Simulation summary

Within r2SCAN, CuPtCd₄ (P4/mmm, No. 123) (remark: doubtful) is found to have an energy of mixing from PtCd2 and CuCd2 in the Fm-3m structure of 6.539 meV/atom.